Calculated properties

With scalar-relativistic ωB97M-V, we obtain for a pair of neutral N and Se atoms in vacuum (lowest-lying state found, unrestricted orbitals) (remark: unlike r2SCAN's) a 2M_S at R = 0.4 Å of 1.
Calculations on tetrakis(dimethylamido)hafnium adsorbed on a full inhibitor layer of methanesulfonic acid (bound by MeSO3H → CH3SO3* + ½ H2; 5.4 per nm²), less one molecule per cell, on bare Cu(111) (1.48 nm² cell) with transition-state theory on r²SCAN+rVV10 (remark: not checked against measurements; the inhibitors move aside, over an unknown barrier; the reference layer relaxed to a lower form; with estimated vibrations) yield an Arrhenius activation energy E$_a$,des for desorption of the intact molecule, T = 250 °C of 1.17 eV, a log10(A$_{des}$ / s⁻¹) for molecular desorption at 250 °C of 22.3, a decadic logarithm of the molecular desorption rate constant in s⁻¹ at 150 °C of 8.4, a decadic logarithm of the molecular desorption rate constant in s⁻¹ at 250 °C of 11.1 and a decadic logarithm of the molecular desorption rate constant in s⁻¹ at 350 °C of 12.8.